{"formula": "CoCp2 adsorbed on Si(100)-(2×1), with one OH and one H on each dimer, and every OH on the same side of the row", "case": "coverage 0.85 per nm², intact", "xc": "HSE06-D3//r2SCAN+rVV10", "remark": "not checked against measurements; the gap nearly closes, so it's sensitive to the cell and method", "adsorption energy, defined as E(adsorbate/surface) − E(surface) − E(free adsorbate) [eV]": -0.64}
{"formula": "bare (110) face of molybdenum", "case": "reaction SiMe2(NMe2)2 → SiMe2(NMe2)* + NMe2* (SiMe2(NMe2)2 = bis(dimethylamino)dimethylsilane), in-plane cell area 1.12 nm²", "xc": "rev-vdW-DF2//r2SCAN+rVV10", "remark": "r2SCAN+rVV10 missed its lab check on barriers; crowded by its periodic images", "surface reaction barrier starting from the adsorbed state [eV]": 0.08, "apparent barrier (transition state vs. separated reactants) [eV]": -1.47}
{"formula": "single Mo adatom at a close-packed step of fcc Co(100)", "xc": "RPBE", "remark": "the same calculation in r2SCAN+rVV10 missed its lab check on metal adatoms; the adatom is metastable, as it's lower once it enters or rearranges the surface", "adsorption energy at the step foot, relative to the free atom (negative = bound) [eV]": -4.045}
{"formula": "tetragonal Al₂CaZn₂", "sg": "I4/mmm", "xc": "r2SCAN+SOC", "remark": "not checked against measurements", "A_FS (sum of spin-up and spin-down) [Å⁻²]": 26.0, "mean Fermi velocity v_F [×10⁵ m/s]": 9.67, "density of states at the Fermi level [states/(eV atom)]": 0.335}
{"formula": "amorphous InGaZnO₄", "case": "O atom (bonded to 1 In and 2 Ga; to 2 In and 2 Ga without the defect; 2.25 Å from the defect) at an O vacancy holding one H (charge +1; as H on metal; the missing O was bonded to 1 In and 2 Ga; nearest metals Ga at 1.9 Å, Ga at 2.1 Å, In at 2.3 Å, Zn at 2.8 Å and Zn at 3.1 Å)", "xc": "HSE06 on r2SCAN geometries", "remark": "such values missed their lab check; a learned potential made the glass; includes a lasting rearrangement of the glass", "C_Q(¹⁷O) [MHz]": 5.43}
{"formula": "gas-phase dissociation SeH(tBu) → Se(tBu) + H", "xc": "CCSD(T)//ωB97X-D3(BJ)", "remark": "not checked against measurements", "D_0 [eV]": 3.24}
{"formula": "monoclinic HfO₂", "sg": "P2₁/c", "case": "magnesium at the hafnium position (Mg_Hf), charge state -2, free-carrier scattering neglected, defect concentration 1 × 10²⁰ cm⁻³", "xc": "r2SCAN + T-matrix and Boltzmann transport", "remark": "this method missed its lab check on dopants that give free carriers; the defect's scattering is probably a little low; the host's anharmonic force constants fit less well than usual", "defect contribution to the mean phonon scattering rate at 1.5 THz [ns⁻¹]": 5.3, "defect contribution to the mean phonon scattering rate at 2 THz [ns⁻¹]": 19, "defect contribution to the mean phonon scattering rate at 3 THz [ns⁻¹]": 47, "defect contribution to the mean phonon scattering rate at 4 THz [ns⁻¹]": 65, "defect contribution to the mean phonon scattering rate at 6 THz [ns⁻¹]": 77, "defect contribution to the mean phonon scattering rate at 8 THz [ns⁻¹]": 92}
{"formula": "In4AsP3", "sg": "P-43m", "case": "interstitial O, an ordered alloy, in the growth that favours it most, with chemical potentials relative to the elements of -3.27 eV for O", "xc": "r2SCAN+rVV10 with HSE06 band edges", "remark": "a lower state may be missing; not converged with the cell's size; not checked against measurements", "formation energy at the VBM for charge state +1 [eV]": 2.08}
{"formula": "amorphous Al2O3 with 7.2 OH per nm²", "case": "reaction Mo(CO)6 → Mo(CO)5* + CO at a full inhibitor layer of pivalic acid (bound by tBuCOOH + OH* → C5H9O2* + H2O; 3.6 per nm²), less one molecule per cell,, 1.11 nm² cell, gas at 10 Pa", "xc": "transition-state theory on r2SCAN+rVV10", "remark": "not checked against measurements; one patch of a glass that a learned potential made; the slab has a lower form; with estimated vibrations", "log10 of the pre-exponential factor for the reaction from the adsorbed state in s⁻¹ at 250 °C": 12.3, "base-10 logarithm of the unimolecular rate constant from the adsorbed state in s⁻¹ at 250 °C": -7.0}
{"formula": "gas-phase reaction SiH3I → SiH2I + H", "xc": "PBE0-D3(BJ)", "reactant Si-H distance to the leaving group [Å]": 1.480, "sum of Wiberg-Mayer bond orders to the leaving ligand": 0.94, "relaxed bond stiffness (inverse compliance) of the bond being cleaved [N/m]": 289, "Q_Bader(L), L = leaving ligand, reactant geometry [e]": -0.66, "electronic bond dissociation energy without fragment relaxation [kJ/mol]": 374}
{"formula": "the product complex of the gas-phase silylation InCp + SiH4 → In(SiH3) + CpH", "case": "singlet", "xc": "ωB97X-D3(BJ)", "H–C separation for the bond created by the reaction [Å]": 1.10, "H-C Mayer bond order (bond formed by the reaction)": 0.92}
{"formula": "amorphous In-Ga-Zn oxide (In:Ga:Zn = 1:3:2)", "case": "O atom (bonded to 2 Ga and 1 Zn; 3.27 Å from the defect) at an O vacancy (charge +2; the missing O was bonded to 1 In, 1 Ga and 1 Zn; nearest metals Zn at 1.7 Å, Ga at 2.0 Å, In at 2.3 Å, Ga at 2.6 Å and Ga at 2.8 Å)", "xc": "r²SCAN", "remark": "not checked against measurements; a learned potential made the glass; without the cell's charged background, about 0.2 eV higher per unit of positive charge; with the core hole its sign may differ", "initial-state ΔBE(O 1s) vs. the O mean in the defect-free film [eV]": -0.05, "defect-induced initial-state shift in the O 1s binding energy of the same atom [eV]": 0.15}
{"formula": "gas-phase electron-impact dissociative ionization e + W(OH)₃ → W(OH)₂⁺ + OH + 2e", "xc": "B2GP-PLYP-D3(BJ)//ωB97X-D3(BJ)", "remark": "not checked against measurements; a ground state's spin is unsure", "thermodynamic threshold (T = 0 K) [eV]": 11.22}
{"formula": "coherent epitaxial Al film on Nb(100)", "xc": "PBEsol", "remark": "the same calculation in r2SCAN+rVV10 missed its lab check on wetting", "energy change per atom on transferring metal from its unstrained bulk to monolayer 1 (negative when it wets) [eV]": -1.24, "formation energy per atom of monolayer 2 relative to the unstrained bulk metal [eV]": 0.23, "formation energy per atom of monolayer 3 relative to the unstrained bulk metal [eV]": -0.10, "Δγ for the first monolayer, bulk-metal reference [J/m2]": -1.85, "E_b per atom at 1 ML vs. free atoms (positive = bound) [eV]": 5.05, "burial energy per atom of the first monolayer, below the substrate's top layer [eV]": 1.24}
{"formula": "beta-Ga2O3", "sg": "C2/m", "case": "As on Ga's site, octahedral Ga site, neutral, 1e20 defects/cm³", "xc": "r2SCAN + T-matrix and Boltzmann transport", "remark": "this method missed its lab check; the longest shear waves are probably too slow", "defect contribution to the mean phonon scattering rate at 1 THz [ns⁻¹]": 0.14}
{"formula": "aqueous half-reaction [MoO2F4]²⁻ + e⁻ ⇌ [MoO2F4]³⁻", "xc": "ωB97M-V/SMD//B3LYP-D4 with no outer waters and a literature proton hydration energy", "remark": "this method missed its lab check; the method's mean absolute error on like measurements is 0.49 V", "E°_red (vs. SHE) [V]": -0.97}
{"formula": "quartz (O₂Si)", "sg": "P3₂21", "case": "interstitial silver atom (Agᵢ), charge +1, atom: Si with 4 O at 1.59 to 1.65 Å, 2.9 Å from the defect", "xc": "r²SCAN", "net Bader charge on Si in the ground state [e]": 3.23, "change in Si Bader charge relative to the perfect crystal [e]": 0.00}
{"formula": "gas-phase reaction e + AlBr → Al⁺ + Br + 2e", "xc": "B2GP-PLYP-D3(BJ)//ωB97X-D3(BJ)", "remark": "not checked against measurements", "thermodynamic threshold (T = 0 K) [eV]": 10.36}
{"formula": "amorphous In-Ga-Zn oxide (In:Ga:Zn = 3:1:2)", "case": "In atom (bonded to 5 O; 3.77 Å from the defect) at interstitial H (charge -1; as H on metal; nearest metals In at 1.8 Å, In at 2.0 Å, In at 2.8 Å, In at 3.0 Å and In at 3.4 Å)", "xc": "LAK on r2SCAN geometries", "remark": "such values missed their lab check, which had only other elements; a learned potential made the glass; usually not the lowest form at this charge; includes a lasting rearrangement of the glass; the sign means little, as η is near 1", "¹¹⁵In nuclear quadrupole coupling constant (C_Q) [MHz]": -124}
{"formula": "PSG with a 1:8 P:Si atomic ratio (modeled as Si₃₂P₄O₇₄)", "case": "one Kr atom, at one cell's limiting aperture, a ring window of 7 Si, 2 P and 9 O atoms, centered 1.93 Å from the closest atom of the undeformed glass, nearest contact Kr–O 2.66 Å", "xc": "transition-state theory on r2SCAN+rVV10", "remark": "not checked against measurements; the glass is a bond-switching model; uncertain by an order of magnitude or more; a real film may be far more permeable", "base-10 logarithm of the gas permeability of that cell in mol/(m·s·Pa) at 25 °C in the dilute limit": -46.5, "base-10 logarithm of the gas permeability of that cell in mol/(m·s·Pa) at 200 °C in the dilute limit": -34.7, "base-10 logarithm of the gas permeability of that cell in mol/(m·s·Pa) at 400 °C in the dilute limit": -28.6, "base-10 logarithm of the gas permeability of that cell in mol/(m·s·Pa) at 900 °C in the dilute limit": -22.5}
{"formula": "non-crystalline In–Ga–Zn oxide with [In]:[Ga]:[Zn] = 5:1:6", "case": "O atom (neighbours Zn at 1.95 Å (which has 4 O), Zn at 1.98 Å (4 O), Zn at 1.99 Å (3 O), Zn at 2.00 Å (4 O); 2.34 Å from the defect) at an O vacancy (charge 0; the missing O was bonded to 1 In and 3 Zn; nearest metals In at 1.5 Å, Zn at 1.8 Å, Zn at 1.9 Å, Zn at 2.6 Å and Zn at 3.0 Å)", "xc": "HSE06 ΔSCF on r2SCAN geometries", "remark": "not checked against measurements; a learned potential made the glass", "O 1s core-level binding energy shift relative to the O average in the defect-free film [eV]": 0.36}
{"formula": "the aqueous reaction NH3 + Ti(OH)3(OTi(OH)3) → Ti(OH)3(NH2) + Ti(OH)4", "case": "undissociated molecules at 1 mol/L in pure water, no explicit solvent", "xc": "r2SCAN-D4/SMD//B3LYP-D4", "remark": "checked against only a few measurements", "Gibbs free energy of reaction at 25 °C [kJ/mol]": 32.3}
{"formula": "tetragonal MoNTa", "sg": "P4/nmm", "xc": "LAK", "remark": "not checked against measurements; the lattice has imaginary phonons at 295 K in one or more functionals", "a-axis ρ₀λ figure of merit in the constant-mean-free-path approximation [×10⁻¹⁶ Ω m²]": 9.43, "(ρ₀λ)_c, constant mean free path [×10⁻¹⁶ Ω m²]": 88.4, "(ρ₀λ)_avg, average over transport directions, constant mean free path [×10⁻¹⁶ Ω m²]": 13.4}
{"formula": "decomposition of adsorbed Co(CO)(NO) to adsorbed Co(NO) and adsorbed CO on Al/Co-terminated CoAl(110)", "xc": "RPBE//rev-vdW-DF2", "remark": "this method puts whole depositions too far uphill", "energy of reaction with all species adsorbed separately [eV]": -0.47}